{"compound": "amorphous GeSe2", "system": "reaction Se-Se + HCl → Se-Cl + H-Se of one molecule with one Se-Se bond, at one 2.4 Å bond picked for a low transition state, with the attacked Se bonded to 1 Ge and 1 Se, and the leaving Se to 1 Ge and 1 Se at an angle of 94° to the bond, in the product", "method": "r2SCAN+rVV10", "remark": "a learned potential made the glass", "Bader charge of the attacked Se [e]": -0.04, "Bader charge of the leaving Se [e]": -0.10, "Bader charge of the molecule's Cl [e]": -0.52, "Bader charge of the transferred H [e]": -0.06}
{"compound": "GaN", "system": "defect pair of Ga-site Li and Ga-site Zn, μ_tot(q = 0) = 1 μB, μ_tot(q = -1) = 2 μB, q = -1 in a metastable atomic configuration", "method": "DFT-r2SCAN", "remark": "the spin is unsure", "mass-weighted displacement ΔQ between the charge states (0/-1) [amu^½ Å]": 3.23, "largest displacement of an atom between the charge states (0/-1) [Å]": 0.31}
{"compound": "amorphous In-Ga-Zn-O (In:Ga:Zn = 5:1:6)", "system": "In atom (bonded to 7 O; 3.95 Å from the defect) at an O vacancy with one H 2.5 Å away (charge -1; as H on metal; the missing O was bonded to 3 In; the metals nearest to the vacant site are In at 1.9 Å, In at 2.2 Å, In at 2.4 Å, In at 2.5 Å and Ga at 3.6 Å)", "method": "DFT-r2SCAN", "remark": "such values missed their lab check, which had only other elements; a learned potential made the glass; it may ionize in a larger cell; metals trap two of the electrons, and in HSE06 such forms are almost never as stable as charge +1; includes a lasting rearrangement of the glass", "quadrupole coupling C_Q of ¹¹⁵In [MHz]": -173, "field-gradient asymmetry η": 0.78}
{"compound": "O interstitial in 3:2:1 (In:Ga:Zn) amorphous In-Ga-Zn oxide", "system": "averaged over sites", "method": "HISS + transition-state theory with r2SCAN prefactors", "remark": "a learned potential made the glass; not checked against measurements; it may sooner change its charge at some sites; a lower hop is often missed", "log10 of the lowest-barrier hop's rate per second (charge -2, the spare oxide ion moves on, at 100 °C)": 1.5, "log10 of the lowest-barrier hop's rate per second (charge -2, the spare oxide ion moves on, at 250 °C)": 4.7, "log10 of the lowest-barrier hop's rate per second (charge -2, the spare oxide ion moves on, at 400 °C)": 6.5}
{"compound": "a Si dangling bond (backed by three O) near the interface of SiO2 on Si(001) (model 4)", "system": "3.3 Å into the amorphous SiO2 from interface 1, total charge 0, reaction: Si• + H2O → Si-OH + H", "method": "LC-ωPBE + transition-state theory with a kT/h prefactor", "remark": "one path at one site in one model; the bonds that change differ from those named; a higher saddle may be missing; only one step of a longer route, starting from an intermediate; not checked against measurements", "log10 of the zero-point-corrected reverse rate per second (at 125 °C)": 0.1, "log10 of the zero-point-corrected reverse rate per second (at 400 °C)": 5.6}
{"compound": "lone In adatom on stepped Ir(111) at the B step (triangular microfacet)", "method": "r2SCAN+rVV10", "remark": "the program warned about an electronic state", "energy at the step's foot relative to the terrace [eV]": -0.867}
{"compound": "sixfold-coordinated site on GaF3(01-12)", "system": "reaction Ga(OCH3)* + 2 F* → Ga vacancy + GaF2(OCH3)(g) at a top Ga atom (originally bonded to 6 F), 2.01 nm² slab cell", "method": "ωB97M-V//r2SCAN+rVV10", "remark": "not checked against measurements; a state may be metastable", "desorption energy of the etch product [eV]": 4.87}
{"compound": "HfZrO4", "space_group": "Pc", "system": "oxygen–zirconium divacancy, O site, CN = 2 Hf + 2 Zr, ⟨d⟩ = 2.19 Å, M = 0 μB (q = +2) and 1 μB (q = +1), metastable geometry for q = +1", "method": "DD-r2SCAN", "remark": "a lower electronic state was found; one vibration describes it poorly; such values missed their lab check", "Huang Rhys factor (charge +2, from the geometry of charge +1)": 32, "effective phonon energy (charge +2, along the +2/+1 configuration coordinate) [meV]": 80, "Huang Rhys factor (charge +1, from the geometry of charge +2)": 130, "effective phonon energy (charge +1, along the +2/+1 configuration coordinate) [meV]": 31}
{"compound": "unfunctionalized RuAl(110)", "system": "ordered monolayer of the thiol C4H10S (R-SH → RS* + ½ H2, R = butyl)", "method": "r2SCAN+rVV10 on rev-vdW-DF2 geometries", "remark": "not checked against measurements; r2SCAN+rVV10's magnetism here may be an artefact; a small difference, which magnifies errors", "reaction energy per added molecule (on going from 3.19 to 3.99 per nm², negative if favourable) [eV]": -2.6, "reaction energy per added molecule (on going from 3.99 to 5.32 per nm², negative if favourable) [eV]": -1.7}
{"compound": "RhF6 adsorbed on Rh(111) precovered with 23.8 B per nm²", "system": "1.01 nm² cell", "method": "RPBE//rev-vdW-DF2", "remark": "the same calculation in rev-vdW-DF2 missed its lab check on clean surfaces; the surface itself rearranges; the layer rearranges into a lower form than its reference; an adsorbed state may be short-lived; the layer has a lower arrangement that the search missed", "adsorption energy (negative if bound) [eV]": -6.53}
{"compound": "amorphous Si40C44H60 (SiC:H, [H] = 42 at.%)", "system": "reaction Si-CH3 + CH3OH → Si-OCH3 + CH4 of one molecule with one Si-CH3 bond, silicon–carbon bond of 1.89 Å taken as representative, attacked silicon with 4 C neighbours, leaving carbon bonded to 3 H and 1 Si at 111°, 111° and 112° to the bond, before any molecule is present", "method": "r2SCAN+rVV10", "remark": "the glass is a bond-switching model", "Bader charge of the attacked Si [e]": 2.72, "Bader charge of the leaving C [e]": -0.70}
{"compound": "MgO", "system": "defect pair of Mg-site B and Mg-site Ti, charge -1, spin 1, about Cs symmetry, nucleus: Mg with 6 O at 1.96 to 2.14 Å, 6.64 Å from the atom with the most spin", "method": "PBEsol on HSE06 geometries", "remark": "the isotropic part lacks core polarization", "isotropic ²⁵Mg hyperfine coupling a [MHz]": -1.93, "axial ²⁵Mg hyperfine coupling b (A∥ = a + 2b) [MHz]": -0.11}
{"compound": "scission of surface-bound SiH(CH3)3 into surface-bound SiH(CH3)2 and CH3 on Cu(111)", "method": "optB88-vdW//rev-vdW-DF2", "remark": "not checked against measurements", "reaction energy (each species adsorbed separately) [eV]": 0.69}
{"compound": "reaction Ni(CH3CH(CH3)NCHCHNC(CH3)CH3)(iPr-dad)* → Ni(iPr-dad)* + CH3CH(CH3)NCHCHNC(CH3)CH3* on Ni(111)", "system": "iPr-dad: 1,4-diisopropyl-1,4-diazabutadiene", "method": "harmonic transition-state theory on RPBE//rev-vdW-DF2", "remark": "the saddle has no imaginary mode on a rigid slab; close to its periodic image, so may depend on the cell's size", "log10 of the backward rate constant in s⁻¹ (300 °C, per site at unit coverages)": -3.0}
{"compound": "SiC", "space_group": "F-43m", "system": "substitutional Al on the Si site at a perfect screw dislocation, Burgers vector 1/2⟨110⟩, line along ⟨110⟩, core structure: glide set, reconstructed with a double period, one defect per 12.3 Å of line", "method": "DFT-r2SCAN", "remark": "this method missed its lab check in Si", "binding energy to the dislocation (positive if they attract, Fermi level 0.28 eV above the valence band) [eV]": 1.03, "binding energy to the dislocation (positive if they attract, Fermi level 1.72 eV above the valence band) [eV]": 0.55}
{"compound": "otherwise clean Si(001)-(2×1) surface", "system": "band of the Si-Cl stretch of Cl bonded to Si (one mode per cell) at the reacting site before the step Cl* + H* → HCl(g) (at neighbouring atoms of two dimers in one row (Si-Cl and Sn-H)), 2.4 nm² per periodic cell", "method": "r2SCAN+rVV10", "mean length of the stretching bonds [Å]": 2.072, "Cartesian force constant between the bond's two atoms (along the bond) [eV/Å²]": 13.8}
{"compound": "hexagonal wurtzite ZnO(0001) slab between the O-terminated (101) surfaces of two IrO2 electrodes shorted together", "system": "8 cation planes thick, rutile IrO2 strained to fit the film, abrupt single-domain model, planes counted from the interface that the polarization points away from", "method": "r2SCAN+rVV10", "remark": "not checked against measurements", "density of states at the Fermi level in cation plane 7 [per eV per cation]": 0.0067, "density of states at the Fermi level in cation plane 8 [per eV per cation]": 0.058}
{"compound": "amorphous In-Ga oxide (In:Ga = 3:1)", "system": "In atom (bonded to 4 O at 2.05 to 2.15 Å), defect-free, quenched sample 8", "method": "DFT-r2SCAN", "remark": "such values missed their lab check, which had only other elements; a learned potential made the glass", "quadrupole coupling C_Q of ¹¹⁵In [MHz]": 219, "field-gradient asymmetry η": 0.14}
{"compound": "hydroxylated hexagonal La2O3(0001) (10.0 OH/nm²)", "system": "surface O atom (bonded to H and 2 La; 0.2 Å above the adsorbate-free surface's top heavy atom) beside reacted F2 (split into 2 × F (on La)), θ = 0.83 nm⁻²", "method": "r2SCAN ΔSCF on r2SCAN+rVV10 geometries", "remark": "its lab check passed, but had no case like this; one of several forms of this termination; the surface is metastable, as it has a lower form; the substrate's O line converged slowly; other products may be lower; a little less sure, as it converged slowly", "core-level O 1s binding-energy shift (relative to the substrate's own line) [eV]": 2.16, "final-state (screening) part of the O 1s shift (relative to the substrate's own line) [eV]": 1.56}
{"compound": "pre-reaction complex of the gas-phase ligand exchange IrH2F4 + AlH3 → IrH3F3 + AlH2F", "system": "multiplicity: doublet", "method": "ωB97X-D3(BJ)", "Al-F distance (bond that the reaction forms) [Å]": 1.82, "Al-F Mayer bond order (bond that the reaction forms)": 0.63}
{"compound": "amorphous In-Ga-Zn-O (In:Ga:Zn = 10:1:1)", "system": "O atom (bonded to 4 In; 3.79 Å from the defect) at interstitial H (charge -1; as a hydroxyl; nearest metals Ga at 2.4 Å, In at 2.6 Å, In at 2.7 Å, In at 2.7 Å and In at 3.2 Å)", "method": "DFT-r2SCAN", "remark": "not checked against measurements; a learned potential made the glass; metals trap two of the electrons, and in HSE06 such forms are almost never as stable as charge +1; includes a lasting rearrangement of the glass; without the cell's charged background, about 0.2 eV higher per unit of positive charge; with the core hole its sign may differ", "initial-state O 1s binding-energy shift (relative to its element's mean in the defect-free film) [eV]": 0.16, "initial-state O 1s binding-energy shift (relative to the same atom without the defect) [eV]": 0.17}
{"compound": "bismuth segregated at the Cu(111)∥Ti(0001) coincidence interface", "system": "1 solute per 0.66 nm², 4:3 surface unit cell match, twist angle 30°, Ti strain -0.6% and -0.6%", "method": "DFT-r2SCAN", "remark": "this method missed its lab check; an idealized interface, with no sites tried inside the Ti; the conductor would break within itself first", "Rice-Wang change in the work of separation per solute atom (negative if embrittling) (solute on the Cu fracture surface) [eV]": -2.36, "change in the work of separation per area (solute on the Cu fracture surface) [J/m²]": -0.57}
{"compound": "the first intermediate in the aqueous cleavage of the W-O bond of WO2(OH)-OWO2OH (a cluster model of WO3) by HF", "system": "3 further explicit waters, etchant at 1 mol/L, a path on which the metal first binds the new group; at this point: with the bond whole and a new group other than water on the metal", "method": "B3LYP-D4/C-PCM", "W-O distance (bond to the leaving group) [Å]": 1.896, "W-F distance (new bond) [Å]": 1.936, "angle between the new bond and the bond to the leaving group [degrees]": 151}
{"compound": "adsorbed CHCCHCCF2 → adsorbed CCCHCCF2 + adsorbed H on θ-CuAl2(101) with Al/Cu termination", "method": "rev-vdW-DF2", "remark": "not checked against measurements", "reaction energy (each species adsorbed separately) [eV]": 0.20}
{"compound": "HfO2(-111) (monoclinic, chlorinated surface, 9.2 Cl/nm²)", "system": "ligand transfer Cl* + Htfac → tfac* + HCl (tfac = trifluoroacetylacetonate), which hands tfac to a top Hf atom (originally bonded to 4 O and 3 Cl), 1.31 nm² slab cell", "method": "r2SCAN+rVV10", "remark": "includes the strain of a crowded layer", "zero-point correction to the activation barrier (from the adsorbed state) [eV]": -0.12, "zero-point correction to the transition-state energy (relative to the separated reactants) [eV]": -0.09, "zero-point correction to the adsorption energy before reaction [eV]": 0.02}
{"compound": "isolated Ni atom adsorbed on the clean α-Al2O3(0001) surface", "method": "transition-state theory on r2SCAN+rVV10", "remark": "this method missed its lab check on barriers; functionals disagree on its spin", "rate per path of hopping in the easiest direction (25 °C) [s⁻¹]": 220000, "rate per path of hopping in the easiest direction (100 °C) [s⁻¹]": 6.5e+06, "rate per path of hopping in the easiest direction (250 °C) [s⁻¹]": 3.1e+08, "rate per path of hopping in the easiest direction (400 °C) [s⁻¹]": 2.6e+09}
{"compound": "aqueous-phase hydrolysis of the Si-O linkage by water in the Si(OH)2F-OSiH3 cluster representing SiO2", "system": "associative mechanism, in pure water, 2 extra water molecules treated explicitly", "method": "PBE0-D3(BJ)/SMD//B3LYP-D4", "remark": "this method missed its lab check", "Gibbs energy of the product complex relative to the separated reactants (25 °C) [kJ/mol]": 18.5}
{"compound": "4H-SiC (space group P6₃mc) in which S replaces 2.78% of the C atoms (1.3×10²¹ cm⁻³)", "system": "q = 0 dopants repeated periodically, hexagonal site bonded to 4 Si, r2SCAN lattice constants of the undoped host, Cₛ site symmetry, spin-orbit omitted", "method": "DFT-r2SCAN", "remark": "not checked against measurements; another form is close in energy, and other methods may prefer it; one dopant per cell can't show mixed charge states", "number of free carriers per dopant in the host's bands": 0.00}
{"compound": "HfO2 (polar orthorhombic Pca2₁) doped with Ba on 6.25% of the cation sublattice and charge-balanced by vacancies on 3.12% of O sites", "system": "(111)-oriented film at -2% biaxial strain, single Hf30Ba2O62 special quasirandom structure", "method": "r2SCAN+rVV10", "remark": "not checked against measurements", "lattice constant a [Å]": 5.239, "lattice constant b [Å]": 4.972, "lattice constant c [Å]": 5.066}
{"compound": "the transition state for diffusion of F into the Al/Co-terminated CoAl(110) surface", "system": "the most weakly bound atom of an adsorbed layer of 4.4 F atoms/nm² (3 per cell), with the others left on the surface, between its most stable site on the surface and that up to 2.15 Å deep", "method": "rev-vdW-DF2", "vibrational frequency of F in the fixed host (lower of two modes across the path) [cm⁻¹]": 240, "vibrational frequency of F in the fixed host (higher of two modes across the path) [cm⁻¹]": 402}
{"compound": "(Ca, Si)-codoped w-AlN with Ca on 16.7% and Si on 16.7% of cation sites", "system": "(0001)-oriented film at -2% epitaxial strain, biaxial, one Al32Ca8Si8N48 special quasirandom structure, uniform switching through the hexagonal layered (h-BN-type) phase", "method": "r2SCAN+rVV10", "mean travel of the anions relative to the cations [Å]": 1.256, "effective charge of an anion over its travel [e]": -2.94}
{"compound": "S diffusion along the coincidence interface of Rh(111) with Si-terminated 3C-SiC(111)", "system": "matched at 4:3 surface cells, rotated by 30°, SiC strained by 0.7% and 0.7%", "method": "RPBE", "remark": "the same calculation in r2SCAN missed its lab check; an idealized interface", "segregation energy from its most stable site in bulk Rh (negative if bound) [eV]": -0.63}